Task: estimate the PBEsol (partly with r²SCAN force constants) + T-matrix and Boltzmann transport result for Gd on C's site in 4H-SiC (P63mc) (4H polytype, quasi-cubic (k) C site, charge +2, 1 unpaired electron, Gd relaxed off the site, no free-carrier scattering, averaged over directions) (remark: the same calculation in r2SCAN missed its lab check on dopants that give free carriers; the defect's scattering is probably a little low; leaves out scattering by the defect's spin or reorientation; may not be converged in the phonon mesh; rough, as it's largely extrapolated to long waves; from a small supercell, whose images affect the defect strongly; rough, as its distortion may be an artifact of one k-point).
Answer: lattice thermal conductivity at 300 K (1e21 defects/cm³) 20.8 W/(m K)

Q: What does PBEsol (partly with r²SCAN force constants) + T-matrix and Boltzmann transport give for Zn-site Co in ZnInGaO4 (R3m) (ordered structure, neutral defect, 3 unpaired electrons, defect concentration 1 × 10²⁰ cm⁻³, directionally averaged) (remark: the same calculation in r2SCAN missed its lab check; leaves out scattering by the defect's spin or reorientation; the real, disordered material conducts heat much less well; sensitive to a small gap between the defect's levels)?
A: The lattice thermal conductivity at 300 K (with only the defect's mass change) is 22.7 W/(m K) and the lattice thermal conductivity at 300 K (with only the defect's force-constant change) is 22.5 W/(m K).

Q: What does r²SCAN + T-matrix and Boltzmann transport give for Al-site Ce in w-AlN (neutral defect, S = 1/2, concentration 1 × 10²⁰ cm⁻³, directionally averaged) (remark: this method missed its lab check; leaves out scattering by the defect's spin or reorientation)?
A: The lattice thermal conductivity at 300 K (free paths limited by boundaries to 20 nm) is 27.9 W/(m K), the lattice thermal conductivity at 300 K (free paths limited by boundaries to 100 nm) is 54.9 W/(m K) and the lattice thermal conductivity at 300 K (free paths limited by boundaries to 1000 nm) is 78.7 W/(m K).

Q: What does HSE06 (partly with r²SCAN force constants) + T-matrix and Boltzmann transport give for a F interstitial defect in zincblende AlP (charge state -1, free-carrier scattering neglected, defect concentration 1 × 10²⁰ cm⁻³) (remark: the same calculation in r2SCAN missed its lab check on dopants that give free carriers; the defect's scattering is probably a little low; rough, as an atom is too loosely held to be harmonic)?
A: The lattice thermal conductivity at 300 K (free paths limited by boundaries to 20 nm) is 10.4 W/(m K), the lattice thermal conductivity at 300 K (free paths limited by boundaries to 100 nm) is 19.6 W/(m K) and the lattice thermal conductivity at 300 K (free paths limited by boundaries to 1000 nm) is 30.1 W/(m K).

Task: estimate the r²SCAN + T-matrix and Boltzmann transport result for an As interstitial defect in zincblende BP (F-43m) (charge state +1, free-carrier scattering neglected, defect concentration 1 × 10²⁰ cm⁻³) (remark: this method missed its lab check on dopants that give free carriers).
Answer: lattice thermal conductivity at 300 K (free paths limited by boundaries to 20 nm) 24.1 W/(m K), lattice thermal conductivity at 300 K (free paths limited by boundaries to 100 nm) 46.3 W/(m K) and lattice thermal conductivity at 300 K (free paths limited by boundaries to 1000 nm) 65.0 W/(m K)